First-principles data

At the SG4 level, monoclinic Ti2Ni2SiGe in P2_1/m, no. 11 (at 12 GPa) (remark: doubtful: the average over energy may be far from the value at the Fermi level itself, and can even change the other way) shows a density of states within about 0.4 eV of the Fermi level of 0.496 states/eV per atom.
At the r²SCAN level, Hf2FeCu3Al2 in P3m1 shows a volume of 14.8 Å³ per atom.
According to GGA-PBEsol, trigonal ScInCr2O8 in P-3m1, no. 164 has an elastic constant C33 of 33.06 GPa, an elastic constant C44 of 15.64 GPa, a Poisson's ratio (Hill average) of 0.285, a longitudinal speed of sound in a polycrystal of 4.172 km/s, a transverse speed of sound in a polycrystal of 2.286 km/s and an elastic Debye temperature of 302.3 K.
At the SevenNet-l3i5 (machine-learned potential) level, LiTmSe2 in R-3m shows a formation energy of -1.69 eV per atom.
According to r²SCAN, trigonal Ti2SiMoC4 in P3m1, no. 156 (-3% biaxial strain in the (0001) plane, other dimensions held) has a mean distance to the nearest neighbour of 1.933 Å, a shortest distance from Mo to its first shell of neighbours of 1.937 Å and a longest distance from Mo to its first shell of neighbours of 2.057 Å.
According to GGA-PBEsol, orthorhombic NbPd6Cu in Amm2, no. 38 has a density of states within about 0.4 eV of the Fermi level of 0.755 states/eV per atom and an energy relative to the P4/mmm order of 6.592 meV/atom.
At the GGA-PBEsol level, tetragonal Cr4Mg in I4/m, no. 87 (on the lattice of Cr4Al) shows an elastic constant C33 of 396.3 GPa, an elastic constant C44 of 61.09 GPa, a Poisson's ratio (Hill average) of 0.357, a longitudinal speed of sound in a polycrystal of 7.078 km/s, a transverse speed of sound in a polycrystal of 3.334 km/s and an elastic Debye temperature of 492.7 K.
According to GGA-PBEsol, trigonal Ni2CuIn2 in P-3m1, no. 164 (-1.5% biaxial strain in the (0001) plane) has a volume of 15.2 Å³ per atom.